| formula | space group | system | method | result |
|---|---|---|---|---|
| TiCoNi2 | P4/mmm | (111) surface, slab: large | RPBE | DFT-RPBE adsorption energy E<sub>ads</sub> of O -0.98 eV |
| Co<sub>16</sub>FeGe<sub>7</sub>O<sub>32</sub> | Cm | - | HSE | V/N 10.3 A^3/atom |
| Lu<sub>3</sub>Ru<sub>2</sub>Cd | P4/mmm | - | r2SCAN+rVV10 | total magnetic moment per atom 0.00 μB per atom |
| ordered Cd<sub>0.5</sub>Zn<sub>0.5</sub>Te<sub>0.25</sub>Se<sub>0.75</sub> | C2 | arsenic replacing selenium | r2SCAN+rVV10, against HSE06's band edges | depth of the defect's deepest level from the nearer band edge 0.34 eV; depth of the donor charge transition level from the CBM 1.44 eV; acceptor ionization energy ΔE<sub>A</sub> from the valence band edge 0.34 eV; classical capture barrier 2.67 eV; peak position of the acceptor luminescence band 1.31 eV |
| Cd<sub>3</sub>BeS<sub>4</sub> | I-42m | start: HSE06 | G₀W₀@HSE06 | min. E<sub>g</sub>^dir (G0W0, HSE06 start) 3.39 eV; smallest vertical gap relative to the band gap E<sub>g</sub>, both from HSE06-based G₀W₀ 0.00 eV |
| wurtzite gallium mononitride | - | sodium interstitial | r²SCAN | Na binding energy (one added atom) -4.76 eV; intercalation voltage for one added Na atom -4.76 V; V(host + one Na atom) − V(host) 16.1 Å^3; change in total magnetization of the cell upon insertion of one Na atom 0.00 μB |
| Ba(SCN)Cl | P21/m | - | r²SCAN | enthalpy of formation -1.31 eV/atom |
| Sr<sub>2</sub>BN<sub>2</sub>F | Pnma | - | an estimate of Ce³⁺'s light (r2SCAN+U ΔSCF and a learned potential's force constants, scaled to measurement) | est. Ce(III) 5d-to-4f transition energy in emission 2.31 eV |
| CeAsS (100) surface | Pnma | - | r2SCAN+rVV10 | surface energy σ 0.70 J m⁻² |
| LiCuIn<sub>2</sub>Se<sub>4</sub> (211) surface | I-4 | - | r2SCAN+rVV10 | surface energy σ 0.68 J m⁻² |
| InAsSe<sub>3</sub> | R3m | - | r2SCAN+rVV10 | enthalpy of formation -0.38 eV/atom |
| PrTiN2 | Pmmn | - | r²SCAN | bulk elastic modulus 177 GPa |
| Rb<sub>2</sub>Pb<sub>2</sub>Te<sub>3</sub> | I2<sub>1</sub>3 | - | r2SCAN+rVV10 | crystal density 5.97 g/cm^3; energy relative to competing phases 26 meV per atom; cohesive energy per atom 2.98 eV/atom |
| spinel cobalt manganite | - | start: r²SCAN | spin-polarised G₀W₀@r2SCAN (with PBEsol+U's spin-orbit coupling added) | r2SCAN+G0W0 band gap with SOC 1.77 eV; exchange splitting of the conduction band edge from G0W0 on top of r2SCAN including spin-orbit coupling 0.00 eV; E(lowest empty d) − E<sub>CBM</sub> (G₀W₀/r²SCAN + SOC) 0.00 eV |
| ordered Mg<sub>0.0625</sub>Hg<sub>0.4375</sub>Zn<sub>0.5</sub>S | P1 | - | r2SCANh | V/N 22.3 A^3/atom |
| HgIn<sub>4</sub>Se<sub>3</sub> | P1 | non-spin-polarized | r2SCAN+rVV10 | enthalpy of formation -0.40 eV/atom |
| BaB<sub>4</sub>S<sub>7</sub> | Pmn2<sub>1</sub> | - | HSE | theoretical electronic band gap 3.71 eV |
| Mg3Pd3Zn2 | R3m | - | r2SCAN+rVV10 | enthalpy of formation -0.53 eV/atom |
| Co<sub>2</sub>AlSi (211) surface | Fm-3m | - | r²SCAN | E<sub>vac</sub> − E<sub>F</sub> 4.53 eV |
| B<sub>2</sub>Se<sub>4</sub>Zn | I-4, No. 82 | - | r2SCAN+rVV10 | V/N 18.4 A^3/atom |
| Ho3TaO7 | C2221 | - | r²SCAN | depth of the hole polaron level 1.94 eV; self-trapped hole (STH) binding energy 0.667 eV |
| rocksalt strontium monotelluride (100) surface | - | - | r2SCAN+rVV10 | ionization potential (IP) 4.73 eV |
| ordered GeSe<sub>0.25</sub>S<sub>0.75</sub> | P-1 | aluminum replacing germanium | the study of a defect (r2SCAN+rVV10, against HSE06's band edges) | defect formation energy for a midgap Fermi level, minimized over the allowed atomic chemical potentials 1.72 eV |
| Y3TaN4 | Cmmm | interstitial Zn | r²SCAN | intercalation voltage for one added Zn atom -2.69 V; V(host + one Zn atom) − V(host) 28.1 Å^3; change in total magnetization of the cell upon insertion of one Zn atom 0.00 μB |